Calculated properties

When the F-Ti pair (F$_{i}$–Ti$_{Hf}$) in monoclinic hafnium oxide (P2$_{1}$/c, no. 14) (charge -2, spin 1/2, about C1 symmetry, nucleus: Hf with 7 O at 2.02 to 2.27 Å, 3.34 Å from the atom with the most spin) is calculated with r2SCAN on HSE06 geometries (remark: hardly checked against measurements for such a metal; the isotropic part lacks core polarization), the ¹⁷⁷Hf isotropic hyperfine parameter a$_{iso}$ is 3.50 MHz and the dipolar ¹⁷⁷Hf hyperfine coupling constant T (A∥ = a$_{iso}$ + 2T) is -0.15 MHz.
When Ir on Si's site in α-quartz SiO2 (P3221) (charge -1, spin 1, about C2 symmetry, nucleus: O with 1 Si at 1.60 Å and 1 Ir at 1.94 Å, 1.94 Å from the atom with the most spin, mean of 2 alike) is calculated with r2SCAN on HSE06 geometries (remark: the sign means little, as η is near 1), the e²qQ/h for ¹⁷O is 4.49 MHz.